Computed values

C4 Nb1 Si1 Ta2 [P3m1, No. 156]; r2SCAN meta-GGA; stiffness matrix element C33: 334.3 GPa; stiffness matrix element C44: 64.44 GPa; ν_VRH: 0.322; longitudinal wave velocity of the polycrystalline aggregate: 6.241 km/s; polycrystalline shear wave velocity: 3.195 km/s; Debye temperature (elastic): 451.7 K